Computed values

Calculations on the (101) face of Co1 Ni1 Sc1 [Imma] with RPBE yield a ΔE_ads of undissociated N2 at the RPBE level of -0.89 eV. With a learned potential, which relaxed it where DFT didn't, we obtain for Au2 O1 Zr6 [Pmmm] a V (MLIP-relaxed) of 18.83 Å³/atom, a formation energy after relaxation with a machine-learned potential only of -0.925 eV atom⁻¹ and an energy above hull (E_hull) from relaxation with only a machine learning interatomic potential of 44 meV per atom. Calculations on Cl1 F3 In1 K1 [Cmcm] with G0W0 from r²SCAN yield a computed G0W0 band gap of 7.96 eV. With PBEsol, we obtain for GaN: the GaN(10−10) surface with 1 Mg and 1 O added, structure bb016c an energy relative to the starting structure of 1.23 eV. With r²SCAN+rVV10, we obtain for Li2 N2 Th1 [P-3m1] a density ρ of 7.05 g/cm³, a formation energy with respect to competing phases of -110 meV per atom and a cohesive energy per atom of 5.08 eV atom⁻¹. In experiments on Li2 N2 Th1 (P-3), the density is 6.95 g/cm³ (X-ray density). With DFT-HSE06, we obtain for Bi1 Ca2 I1 [P63/mmc] a computed E_gap of 1.63 eV. With DFT-r2SCAN, we obtain for Ba2 O5 Sc2 [Ima2] a mean atomic volume of 16.3 Å³/atom. With r²SCAN+rVV10, we obtain for Bi2MgTiO6 (bismuth magnesium titanate) [I4mm] a computed E_gap of 1.89 eV. With DFT-PBE, we obtain for Ba2 Ir3 Pt1 Sn4 [P4mm] a mean atomic volume of 23.9 Å³/atom. Calculations on a neutral O vacancy in Sr2CoSbO6 [P-1] with DFT-r2SCAN yield a M_tot(with vacancy) − M_tot(pristine) of 1.12 μ_B. With the DFT code (rVV10), we obtain for simulated CH2Cl2 a crystal lattice energy of 53.8 kJ/mol, a molar vol. of 45.9 cm³/mol and a density ρ of 1.85 g/cm³. With DFT-r2SCAN, we obtain for As1 S1 Tm1 [Pnma] a mean atomic volume of 19.9 Å³/atom. Calculations on germanium (dopant: gallium, concentration: 10^20.45 atoms/cm³, growth temperature: 450 °C) with HSE (25% exact exchange in Si, 33% in Ge) defect energies in mass action (remark: in holes, at the solubility limit) yield a log10 of the doping limit in cm⁻³ of 20.28. With r²SCAN+rVV10, against HSE06's band edges, we obtain for an arsenic substitutional on selenium (AsSe) in La1 Rb1 Se2 [R-3m] an acceptor charge transition level referenced to the VBM of 1.48 eV and a deepest defect energy level (above the VBM or below the CBM, whichever is closer) of 1.48 eV. Calculations on Ba1 In1 Lu1 Te4 [Pmc21] with r²SCAN+rVV10 yield a density ρ of 6.62 g/cm³ and a cohesive energy per atom of 4.08 eV atom⁻¹. With DFT-r2SCAN, we obtain for beta-tricalcium dinitride a density ρ of 2.72 g/cm³, a formation energy with respect to competing phases of 17 meV per atom and a cohesive energy per atom of 4.10 eV atom⁻¹. As measured, Ca3N2 (β, pseudohexagonal) has a density of 2.67 g/cm³ (theoretical (X-ray) density).